First-principles data

## pristine surface of amorphous Al2O3, surface O atom (bonded to 2 Al, and to Ti of the adsorbate; 0.2 Å above the adsorbate-free surface's top heavy atom) beside intact adsorbed TiCl4, adsorbate coverage of 0.90 per nm²
PBEsol ΔSCF on r²SCAN+rVV10 geometries results
remark: its lab check passed, but had no case like this; one small patch, and a learned potential made the glass; at best metastable, as a reacted form is lower
BE(O 1s) relative to E_vac of the surface prior to adsorption (single-line experimental calibration): 536.85 eV
O 1s relative binding energy (substrate line set to zero): -0.04 eV

## Pt(111) surface reaction H* + AlF* → HF* + Al*
r²SCAN+rVV10//rev-vdW-DF2 results
remark: this method puts whole depositions too far uphill
reaction energy for separately adsorbed reactants and products: 2.60 eV

## β-Si3N4(0001) surface terminated with 6.0 NH2 and 6.0 NH per nm², gain peak (mostly the symmetric N-H stretch of weakly hydrogen-bonded NH2 bonded to Si) in the infrared difference spectrum (after less before, reacting groups only, field normal to the surface, 20 cm-1 line width) of the step N-H* + HfBr4 → N-HfBr3* + HBr, 1.5 nm² surface cell
r²SCAN+rVV10 results
remark: such values missed their lab check in r2SCAN+rVV10; the product may have lower forms
harmonic vibrational wavenumber ν̃: 3475 cm⁻¹

## ZrO2:Sc (Pca2₁, 12.5% cation-site substitution, 3.12% of O sites vacant for charge balance), one Zr28Sc4O62 quasi-random supercell as a single-domain (001) film, equibiaxial strain of 0%, Voigt axes set with 1 on the long axis and 3 on the polarization vector counted from the fluorite structure
LDA results
remark: not checked against measurements; the polar phase is strongly distorted
elastic stiffness constant C44: 59 GPa
elastic stiffness constant C55: 53 GPa
elastic stiffness constant C66: 83 GPa

## AbbA BccB-stacked parallel GaS bilayer, ε_biaxial = +4%, registry given bottom first, anions in caps
LDA results
remark: not checked against measurements
interlayer spacing d (between the facing atomic planes): 2.930 angstrom
potential step (top vacuum minus bottom vacuum): -5.4 mV
interlayer C-mode frequency (rigid-layer approximation): 19.2 cm⁻¹
rigid-layer LBM frequency: 31.5 cm⁻¹
V_top − V_bottom (mean electrostatic potential at each layer's atoms): -7.6 mV

## the aqueous cleavage of the Ti-O bond of Ti(OH)3-OTi(OH)3 (a cluster model of TiO2) by HF2⁻ with NH4⁺, 3 further explicit waters, etchant at 1 mol/L, its parts already together, a path on which the metal first binds the new group
LC-ωPBE-D3(BJ)/SMD//B3LYP-D4 results
remark: this method missed its lab check; includes the metal's uptake of water; the metal may hold too few waters; forms with a further bridge, which can be much lower, were left out
ΔG(separated reactants → reactant complex) at 25 °C: 8.0 kJ/mol
ΔG‡(TS1) vs. separated reactants (Ti–F formation + H transfer, 25 °C): 14.5 kJ/mol
ΔG of the first intermediate (bond unbroken, new non-aqua ligand on the metal) vs. separated reactants at 25 °C: -26.5 kJ/mol
ΔG(separated reactants → transition state 2) for forming the Ti–F bond at 25 °C: -17.3 kJ/mol
free energy of the third activated complex (H transfer) relative to the sum of the individual reactant free energies at 25 °C: -18.8 kJ/mol

## a-In-Zn-O (cation ratio In:Zn = 1:2), In atom (bonded to 5 O at 2.10 to 2.33 Å), quenched sample no. 5, free of defects
r²SCAN with semicore states results
remark: such values missed their lab check, which had only other elements; a learned potential made the glass
indium-115 quadrupolar coupling C_Q: -152 MHz

## hexagonal GeO2, aluminum–fluorine complex (Al_{Ge}–F_{O}), charge -1, spin 1/2, about C1 symmetry, nucleus: O with 1 Ge at 1.71 Å and 1 Al at 1.74 Å, 3.23 Å from the atom with the most spin
HSE06 results
remark: this charge is never the stable one
¹⁷O HFC principal value A_ii (lowest in magnitude): -22.4 MHz
intermediate-magnitude principal value of the ¹⁷O hyperfine tensor: -22.5 MHz
principal component of A(¹⁷O) with the largest absolute value: -25.7 MHz
core-polarization contribution to the ¹⁷O isotropic hyperfine coupling constant: 0.24 MHz

## the reaction Ni(EtCp)* + H* → Ni* + EtCpH* on Al-terminated Ni2Al3(10-11), EtCpH: 1-ethylcyclopentadiene
harmonic transition-state theory on r²SCAN+rVV10//rev-vdW-DF2 results
remark: the same calculation in rev-vdW-DF2 missed its lab check on barriers; the surface itself rearranges; the saddle is only one stage's, and another may be higher; a lower minimum than the products' lies just after the saddle; DFT didn't follow the whole path
log10 of the reverse reaction rate per site in s⁻¹ at unit coverages and 300 °C: -1.5

## amorphous Ga-Zn oxide (Ga:Zn = 1:2), Zn atom (bonded to 5 O; to 4 O without the defect; 3.46 Å from the defect) at an O vacancy (charge +2; the missing O was bonded to 1 Ga and 3 Zn; nearest metals Ga at 1.8 Å, Zn at 2.2 Å, Zn at 2.3 Å, Zn at 2.3 Å and Zn at 3.1 Å)
r²SCAN results
remark: not checked against measurements; a learned potential made the glass; without the cell's charged background, about 0.2 eV higher per unit of positive charge; with the core hole its sign may differ
initial-state Zn 1s core-level binding energy shift relative to the Zn average in the defect-free film: 0.35 eV
initial-state ΔBE(Zn 1s) vs. the same atom without the defect: 0.50 eV

## Hf0.5Zr0.5O2 in the polar orthorhombic Pca2_1 structure with Al replacing 3.12% and Gd replacing 3.12% of the cations, charge-balanced by vacancies on 1.56% of the O sites, zero stress, single Hf15Zr15AlGdO63 SQS, single domain, axis 1 ∥ long axis, axis 3 ∥ P (fluorite reference)
r²SCAN+rVV10 results
remark: not checked against measurements
elastic stiffness constant C11: 348 GPa
elastic stiffness constant C22: 387 GPa
elastic stiffness constant C33: 385 GPa
elastic stiffness constant C23: 129 GPa
elastic stiffness constant C13: 106 GPa
elastic stiffness constant C12: 138 GPa

## bare Co(0001), ordered monolayer of the carboxylic acid C7H5F9O2 (R-COOH → RCOO* + ½ H2, R = 1H,1H,2H,2H-perfluorohexyl)
rev-vdW-DF2 results
remark: this kind of calculation missed its lab check
coverage Γ of lowest E per molecule (tested at 2.72, 3.17 and 3.81): 3.17 molecules/nm²

## SiO2 (amorphous, surface OH: 4.1 nm⁻²), band of the antisymmetric deformation of CH3 bonded to O (6 modes per cell) at the reacting site after the step O-H* + Si(nPr)(OMe)3 → O-Si(OMe)3* + C3H8, 1.5 nm² surface cell
r²SCAN+rVV10 results
remark: not checked against measurements; one small patch, and a learned potential made the glass; the product may have lower forms
infrared intensity per cell for polarization perpendicular to the surface: 13 km/mol

## hydroxylated w-ZnO(0001) with a bridging OH density of 5.6 nm⁻², band of the bend of OH bonded to Mo and Zn (mixed with the Mo-O stretch of OH bonded to Mo and Zn; the lower in wavenumber of 2 such; one mode per cell) at the reacting site after the step O-H* + MoO2Cl2 → O-MoO2Cl* + HCl, 1.1 nm² surface cell
rev-vdW-DF2 results
remark: such values missed their lab check in r2SCAN+rVV10; the slab has an unscreened polarization field; the product may have lower forms
harmonic vibrational wavenumber ν̃: 504 cm⁻¹

## ZrSiO4 [No. 141], aluminum replacing silicon (Al_{Si}), charge +1, spin 1, about C2 symmetry, nucleus: O with 1 Al at 1.79 Å and 2 Zr at 2.23 to 2.38 Å, with the most spin, mean of 2 alike
HSE06 results
remark: a lower, rearranged state exists
p-orbital spin population in the atom's PAW sphere: 0.675 electrons

## a-AlF3, ligand transfer F* + Al(CH3)3 → CH3* + AlF(CH3)2, which hands CH3 to a top Al atom (originally bonded to 5 F), 1.39 nm² supercell
rev-vdW-DF2//r²SCAN+rVV10 results
remark: r2SCAN+rVV10 missed its lab check on barriers; a higher saddle may lie on the way; a more strongly bound state lies off this path; one site of one small amorphous model
effective activation energy E_a,eff (largest uphill climb from any state to a later one, desorption included): 1.08 eV

## OsAl [No. 221], gallium replacing osmium (Ga_{Os})
PBEsol on r²SCAN geometries results
remark: not checked against measurements
dissolution energy of Ga with elemental bulk Ga and Os as reference states: 0.36 eV

## TaN [No. 225], isolated 0.44 nm thick (100) slab, 2-atomic-layer-thick film
RPBE on rescaled r²SCAN geometries results
remark: this method missed its lab check on elements' work functions
Φ: 3.20 eV

## individual Re atom on a free-standing 1H-MoSe2 monolayer in which O occupies one Se site of the upper Se plane
RPBE on r²SCAN+rVV10 geometries results
remark: the same calculation in r2SCAN+rVV10 missed its lab check
binding energy at the most stable site, relative to the free atom (positive = bound): 2.46 eV
E_TS − E_free atom for penetration through the sheet: -0.76 eV
most favorable site energy, adatom on the perfect sheet as reference: -1.89 eV
energy change from an adatom on the pristine sheet to the transition state for crossing the sheet: -0.19 eV

## ordered Mg0.5Zn0.5Se [No. 115], hafnium replacing zinc (Hf_{Zn}), atomically ordered alloy
HSE06 results
nearest-neighbor Hf-Se distance (charge state +2): 2.51 angstrom
Δr(Hf) from the lattice site, q = +2: 0.01 angstrom
nearest-neighbor Hf-Se distance (charge state +1): 2.59 angstrom
Δr(Hf) from the lattice site, q = +1: 0.01 angstrom
nearest-neighbor Hf-Se distance (charge state 0): 2.53 angstrom
Δr(Hf) from the lattice site, q = 0: 0.42 angstrom

## a-InGaZnO4, In atom (bonded to 5 O; 3.01 Å from the defect) at an O vacancy with one H 2.3 Å away (charge -1; as H on metal; the missing O was bonded to 3 In and 1 Ga; the metals nearest to the vacant site are In at 1.9 Å, In at 1.9 Å, Ga at 2.1 Å, In at 2.6 Å and Ga at 3.6 Å)
HSE06 on r²SCAN geometries results
remark: such values missed their lab check, which had only other elements; a learned potential made the glass; it may ionize in a larger cell; metals trap two of the electrons, and in HSE06 such forms are almost never as stable as charge +1
indium-115 quadrupolar coupling C_Q: -192 MHz

## [Au(C3H4N2)2(H2O)2]³⁺ complex in water, square planar, singlet, ligand bound by 2 ring N, protonated at ring N ×2; ligand, in any protonation state: imidazole
ωB97M-V/SMD//B3LYP-D4 with no outer waters results
Wiberg bond order of the Au–N(ring) bond: 0.53
WBI(Au–OH₂): 0.30

## hydroxylated bixbyite In2O3(111), OH_br density = 3.4 nm⁻² (br = bridging), reaction O-H* + InMe2(dmp) → O-InMe2* + NMe2Pr (first ligand exchange; dmp = 3-dimethylaminopropyl), 1.78 nm² supercell
transition-state theory on r²SCAN+rVV10 results
remark: this method missed its lab check on barriers; a higher saddle may lie on the way
log k (base 10, s⁻¹) referenced to the adsorbed state, T = 100 °C: 2.6
log k (base 10, s⁻¹) referenced to the adsorbed state, T = 200 °C: 4.7
log k (base 10, s⁻¹) referenced to the adsorbed state, T = 300 °C: 6.0
log k (base 10, s⁻¹) referenced to the adsorbed state, T = 400 °C: 6.9

## monoclinic HfO2, fluorine–lutetium complex (F_{O}–Lu_{Hf}), charge 0, on the O site with 3 Hf at 2.04 to 2.14 Å, atom: Hf with 6 O at 2.03 to 2.22 Å and 1 F at 2.11 Å, 2.1 Å from the defect
HSE06 ΔSCF on r²SCAN geometries results
remark: such values missed their lab check, which had only other elements; the frozen core may make Hf's shifts 10 to 20% too large
Hf 4f binding energy shift with respect to the pristine bulk: 0.30 eV